Calculated properties

Mn₂CoSn [F4̄3m], (111)-plane biaxial strain: -1% | MS-PBEl (remark: doubtful: the run may have ended in a false, metastable or unconverged electronic or spin state) | spin polarization near EF: -45.64 % | maximum local spin moment: 3.690 μB
LaAgAuSi₂ [F222] | r2SCAN | crystallographic density Dx: 8.469 g/cm^3 | average nearest-neighbor distance ⟨dNN⟩: 2.634 Å | average bond length from Ag to its 4 closest atoms: 2.600 Å | average bond length from Au to its 4 closest atoms: 2.600 Å
Ba₂TaS₂Se₂ [I4/mmm] | PET-OMat-S (machine-learned potential) | second-order elastic constant C44: 19.43 GPa | VRH Poisson's ratio: 0.283 | longitudinal wave speed cL in a polycrystal: 4.088 km s⁻¹ | polycrystalline transverse sound velocity: 2.249 km s⁻¹ | Debye temperature ΘD from the average sound velocity: 246.7 K
Cd₆STe₅ [C222] | PBEsol | electron effective mass: 0.06 m_e
NbHgI4 [C2/m] | HSE06+D3(BJ) | DOS within ~0.2 eV of EF: 0.289 states/eV per atom
Sr₄PbSe₅ [I4/m] | r2SCAN (remark: doubtful: two programs disagree under PBEsol) | electron effective mass: 0.26 m_e
Ga₆P₃As₂Sb [Pmm2] | PBEsol (remark: doubtful) | direction-averaged optical dielectric constant: 13.09 | average κL at 300 K: 21.02 W/m-K | Tr(κL)/3 at 300 K with zero isotopic mass variance: 21.49 W/m-K | polarization-averaged long-wavelength refractive index: 3.618
RbCdAlBr₆ [P312] | PBEsol (remark: doubtful) | direction-averaged hole mass mh (harmonic mean): 1.976 m_e
CsNaZnO₂ [C2/c] | PBEsol | volume per atom: 16.4 Å^3/atom
Hg₃ZnSTe₃ [R3m] | Stillinger-Weber (force field) | G_Hill: 16.51 GPa | E_VRH: 44.58 GPa | second-order elastic constant C11: 74.06 GPa | second-order elastic constant C12: 38.39 GPa | second-order elastic constant C13: 36.55 GPa | second-order elastic constant C33: 75.45 GPa
Li₂BaAsP [I4mm] | PBEsol | G_Hill: 39.55 GPa | E_VRH: 91.73 GPa | second-order elastic constant C11: 108.9 GPa | second-order elastic constant C12: 23.28 GPa | second-order elastic constant C13: 20.89 GPa | second-order elastic constant C33: 67.05 GPa
CoZrF₆ [R3̄] | LDA | DOS within ~0.2 eV of EF: 0.923 states/eV per atom | spin polarization near EF: -100 % | maximum local spin moment: 2.757 μB
YNiGe₂ [Amm2] | r2SCAN | lowest optical phonon frequency at Γ (imaginary shown as negative): 36.85 cm^-1
CdBeZn₂S₄ [P3m1] | r2SCAN | static dielectric constant: 8.6
Ta₃MoSi₂ [Cmmm] | r2SCAN | DOS within ~0.2 eV of EF: 0.557 states/eV per atom
Cd3HgS2Se2 [R3m], +2.25% shear strain between [0001] and [11-20] | DD-r2SCANH | calculated direct band gap: 1.193 eV